Simulation summary

When H interstitial near the o-Hf0.5Zr0.5O2(100)/a-SiO2 interface (4.0 Å into the orthorhombic Hf0.5Zr0.5O2 from interface 2, bonded to 1 O at charge +1, bonded to 2 Hf + 1 Zr at charge -1) is calculated with HISS (remark: one site in one model; shallow levels aren't counted), the lowest-formation-energy charge state at the VBM of orthorhombic Hf0.5Zr0.5O2 is 1 e and the equilibrium defect charge state for EF at the orthorhombic Hf0.5Zr0.5O2 CBM is -1 e.
We ran TASK on a single oxygen vacancy near the interface between (100)-oriented orthorhombic Hf0.5Zr0.5O2 and the amorphous Al2O3 beneath it (a-Al2O3 side, 0.0 Å from interface 1, local coordination 2 Al + 1 Hf + 1 Zr) (remark: one site in one model; shallow levels aren't counted; a lower structure may be missing) and found that its lowest-formation-energy charge state at the VBM of orthorhombic Hf0.5Zr0.5O2 is 2 e and its equilibrium defect charge state for EF at the orthorhombic Hf0.5Zr0.5O2 CBM is -1 e.